non-crystalline InGaZnO4 formed by cooling at 3 kelvin per picosecond, 12 non-hydroxyl O atoms (those within 4 Å of the defect) at interstitial H (charge -1; as a hydroxyl; nearest metals Zn at 2.5 Å, Ga at 2.7 Å, Ga at 2.8 Å, Zn at 2.8 Å and In at 2.9 Å) by DFT-r2SCAN (remark: not checked against measurements; a learned potential made the glass; metals trap two of the electrons, and in HSE06 such forms are almost never as stable as charge +1; without the cell's charged background, about 0.2 eV higher per unit of positive charge) -> average initial-state O 1s core-level binding energy shift relative to the same atoms in the defect-free structure -0.05 eV